DFT results

Calculations on the (210) surface of B2 FeCo [Pm-3m] with DFT-r2SCAN yield a work function Φ of 4.33 eV. Experiment gives Fe2O3 (hematite, R-3c) a formation enthalpy of -824.4 kJ/mol (298 K). With r²SCAN+U, we obtain for Fe2O3 [I212121] a heat of formation of -1.66 eV per atom. Calculations on Mn2Fe2OsF15 [Cc] with r²SCAN+U yield a heat of formation of -2.50 eV per atom. Calculations on ZnMn2Ba2As2Te2 [P-4m2, no. 115] with r²SCAN+rVV10 yield a magnetic moment per atom of 0.00 μB per atom. With r²SCAN+rVV10, we obtain for ZrHfNi2S6 [P-3m1, no. 164] a heat of formation of -1.25 eV per atom. Calculations on Mo6Fe11O32 [P-42m, no. 111] with r²SCAN+U yield an atomic volume of 11.5 Å³/atom. With r²SCAN+rVV10, we obtain for TaGa2Cu2Se5 [P1, no. 1] a heat of formation of -0.57 eV per atom. Calculations on Mn2CoO5 [P-1, no. 2] with r²SCAN+U yield a heat of formation of -1.73 eV per atom. With DFT-r2SCAN, we obtain for AlWO2Cl4 [C2/m] a density of 4.06 g/cm³, an E_hull (compound itself excluded from the hull) of 60 meV atom⁻¹ and a cohesive energy of the solid of 4.63 eV per atom. With r²SCAN+rVV10, we obtain for Cd3Pr2Sb4 [Pnma, no. 62] (remark: 4f moments left out) a magnetic moment per atom of 0.00 μB per atom. With DFT-r2SCAN, we obtain for Ga2SiS5 [C2221, no. 20] a magnetic moment per atom of 0.00 μB per atom. Calculations on In5Se [P321, no. 150] (treated as non-magnetic) with r²SCAN+rVV10 yield a heat of formation of -0.17 eV per atom. Measurements on Mn2GeO4 (high-pressure form, orthorhombic, Pbam) find a density of 5.69 g/cm³ (X-ray density, X-ray diffraction). With DFT-HSE06, we obtain for Mn2GeO4 [I-42d, no. 122] a calculated Eg^dir of 3.37 eV, a bandgap calculated with spin–orbit coupling (SOC) of 3.26 eV, a density of 4.43 g/cm³ and an E_hull (compound itself excluded from the hull) of -22 meV atom⁻¹. With DFT-r2SCAN, we obtain for Sr2ThSe4 [Pbam] a density of 5.46 g/cm³ and a cohesive energy of the solid of 5.03 eV per atom. With DFT-r2SCAN, we obtain for Sc5YN6 [C2/m, no. 12] a density of 4.61 g/cm³, an E_hull (compound itself excluded from the hull) of 39 meV atom⁻¹ and a cohesive energy of the solid of 6.52 eV per atom. With DFT-r2SCAN, we obtain for Cr4Si3 [Pna21, no. 33] a heat of formation of -0.19 eV per atom.